Computed values

With DFT (PBE), we obtain for ZrTaVSi6 (#3) a near-Fermi-level density of states (DOS, window half-width ≈ 0.4 eV) of 0.311 states/eV per atom and an excess enthalpy over a mechanical mixture of C222 ZrTa2Si6 and C222 ZrV2Si6 of 6.579 meV per atom.

Calculations on N-site C (CN) in δ-HfN (1 in every 16 substituted) with DFT (PBE) yield a near-Fermi-level density of states (DOS, window half-width ≈ 0.4 eV) of 0.298 states/eV per atom.